Calculated properties

DFT-r2SCAN gives LaSbO4 (P21/c) a formation energy of -2.58 eV per atom. DFT-r2SCAN gives chalcopyrite zinc silicon diarsenide an electronic permittivity of 10.98, a lowest optical vibration at Γ of 81 cm⁻¹, a highest vibration at Γ, with the longitudinal shift of 408 cm⁻¹ and a mean frequency of the polar vibrations of 246 cm⁻¹. In experiments on ZnSiAs2 (I-42d), the electronic permittivity is 10.475 (along c).